PBEsol on HSE06 geometries run on baddeleyite-type hafnium oxide, La_Hf center, charge 0, spin 1/2, about C1 symmetry, nucleus: Hf with 7 O at 2.02 to 2.46 Å, 2.04 Å from the atom with the most spin finished: Voronoi spin population of the atom = -0.009 electrons
r²SCAN+rVV10 run on (Y, Cl) co-doped rutile TiO2 with 2 Y replacing Ti and 2 Cl replacing O in 8 formula units, lowest arrangement found, stress-free, space group Imma (remark: not checked against measurements) finished: Cl contribution to the valence band maximum = 0.53, O contribution to the valence band maximum = 0.42, proportion of the conduction band edge derived from titanium states = 0.89, proportion of the conduction band edge derived from oxygen states = 0.09